| Crystal | Symmetry | Case | Theory | Remark | Result |
|---|---|---|---|---|---|
| Ni$_{5}$CoV$_{2}$ | I4/mmm | - | BEEF-vdW | doubtful: it includes the strain energy of another functional's geometry | energy of mixing from VCo3 and VNi3 in the Pm-3m structure -17.74 meV/atom |
| VTa$_{2}$O$_{6}$ | C2/m | - | DFT-HSE06 | - | calculated band gap 2.48 eV |
| Al$_{8}$In | I4/mmm | (100) surface plane, t$_{film}$ = 13.2 Å | DFT (LDA) | - | density of states within about 0.2 eV of the Fermi level 0.397 states/eV per atom |
| Hf3Mn2Fe | P4/mmm | - | WC | - | net moment 0.22 μB/atom |
| Mg5Rh6Sn | Cmmm | - | MACE-MPA-0 (machine-learned potential) | without LO-TO splitting | top optical phonon 283 cm-1 |
| Al$_{4}$NiPtRh$_{2}$ | R$\bar{3}$m | - | DFT-r2SCAN | - | lattice constant a 4.208 Å; lattice constant c 20.65 Å |
| SnMg$_{2}$GeN$_{4}$ | Pc | - | DFT-PBEsol | - | mean electron mass 0.20 m_e |
| CuAg$_{4}$Mg$_{5}$ | P4/mmm | point defect V$_\text{Mg}^{0}$ (site 1 of 3), 40-atom simulation cell, with respect to the elemental phases | MACE-MPA-0 (machine-learned potential) | - | defect formation energy 1.35 eV |
| LaCuCoP2 | I-4m2 | - | DFT (LDA) | - | density of states within about 0.2 eV of the Fermi level 0.610 states/eV per atom |
| Ni$_{3}$Co$_{2}$Fe$_{3}$ | P4mm | - | DFT-r2SCAN | - | elastic constant C44 57.32 GPa; largest spin moment on one atom 2.950 μB |
| Ta2RuN3 | P-62m | (10-10) surface, 17.7 Å film | optB88-vdW | - | density of states within about 0.2 eV of the Fermi level 0.578 states/eV per atom |
| ordered W$_{0.5}$Mo$_{0.5}$Rh | Pmm2 | point defect V$_\text{Rh}^{0}$ (site 2 of 2), supercell size: 32 atoms | DFT-HSE06 | - | density of states within about 0.4 eV of the Fermi level 0.634 states/eV per atom |
| Al$_{2}$TaHf$_{3}$C$_{2}$ | P3m1 | point defect Y$_\text{Hf}$ (site 2 of 3), site fraction 1/12 | DFT-HSE06 | - | substitution energy 1.41 eV |
| TaWNb2Co6Al6 | I4mm | - | DFT-r2SCAN | - | net moment 0.38 μB/atom |
| LaMg$_{8}$Sb$_{6}$ | R$\bar{3}$ | point defect As$_\text{Sb}$, site fraction 1/12 | PET-OMAD-S (machine-learned potential) | - | substitution energy -0.43 eV |
| Lu$_{2}$SrO$_{4}$ | I4$_{1}$/amd | point defect Cl$_\text{O}$, site fraction 1/16 | DFT-HSE06 | - | calculated widest gap near the Fermi level 4.694 eV; calculated gap between filled and empty levels 0.000 eV |
| MoWGe$_{2}$Si$_{2}$ | Amm2 | point defect V$_\text{Mo}^{0}$, 36-atom simulation cell, with respect to the elemental phases | rev-vdW-DF2 | doubtful: it includes the strain energy of another functional's geometry | defect formation energy 2.33 eV |
| ZnP$_{2}$O$_{4}$H$_{4}$ | Pmma | point defect S$_\text{O}$ (2-fold site), site fraction 1/16 | DFT (LDA) | doubtful: it includes the strain energy of another functional's geometry | substitution energy 3.14 eV |
| ordered Ga$_{0.875}$Al$_{0.125}$As | Cm | point defect As$_\text{Ga}^{0}$ (site 3 of 7), 48-atom simulation cell, with respect to the elemental phases | DFT-HSE06 | doubtful: it includes the strain energy of another functional's geometry | defect formation energy 2.68 eV |
| PbSi$_{2}$C$_{3}$ | P3m1 | - | DFT-r2SCAN | - | calculated widest gap near the Fermi level 0.272 eV; calculated gap between filled and empty levels 0.272 eV |
| Sn$_{4}$Pb$_{4}$S$_{7}$Se | Pm | point defect V$_\text{S}^{0}$ (site 7 of 7), 32-atom simulation cell, with respect to the elemental phases | optB88-vdW | doubtful: it includes the strain energy of another functional's geometry | defect formation energy 2.21 eV |
| MgCu2SiTe4 | I-42m | gallium dopant on a silicon site, 1-in-4 replacement | r²SCAN+rVV10+SOC | doubtful: it includes the strain energy of another functional's geometry | substitution energy -0.71 eV |
| Mg3RuRh2Sn3 | P-62m | (10-10) surface, 19.5 Å film | DFT-PBEsol | - | surface energy 1.38 J/m2 |
| Ca$_{6}$SO$_{2}$Cl$_{6}$ | P$\bar{3}$1m | - | PBEsol+D3 | - | mean electron mass 0.75 m_e |